Formula, Symmetry, System, Functional, Result
MnRh₂Ir₂Ga₃, F-43m, -, r2SCAN meta-GGA, K_0 224 GPa
Th₃AsN₃, P4₂/mnm, neutral N-site vacancy (V_N), r2SCAN meta-GGA, change in total cell magnetization due to one vacancy 1 Bohr magnetons
BaMgO2, P3121, -, "r2SCAN+U ΔSCF, scaled to measurement", estimated position of the lowest-energy 4f–5d absorption of trivalent cerium 3.54 eV
Sr₂MgTeO₆, C2/m, -, r2SCAN meta-GGA, average volume per atom 12.4 Å³/atom
Sr₂CrGeO₆, Fm-3m, -, r2SCAN meta-GGA, net spin moment 0.20 μB/atom
Ag₅Pb₃Zn₈In(AsO₄)₁₂, C2, -, HSE06 hybrid DFT, calculated band gap with SOC 1.25 eV
Ac₃InO, Pm-3m, (110) surface, RPBE, nitrogen adsorption energy calculated with the RPBE functional -2.15 eV
Pd₆SnSi₂, P-6, -, r2SCAN meta-GGA, average volume per atom 15.1 Å³/atom
MnCoPt₂, P2/m, -, r2SCAN meta-GGA, G-modulus 88 GPa; Young's modulus of elasticity 228 GPa
Tl₂Sr₁₁Zn₂₃O₃₆, P1, -, HSE06 hybrid DFT, net spin moment 0.00 μB/atom
Hf5Ge3B, P63/mcm, (21-30) surface, DFT (PBEsol), surface energy σ 2.05 J m-2
β-Ga2O3, C2/m, interstitial H, "r2SCAN, against HSE06's band edges", defect formation energy of the +1 hydrogen interstitial at the valence band edge with respect to gaseous H₂ -2.18 eV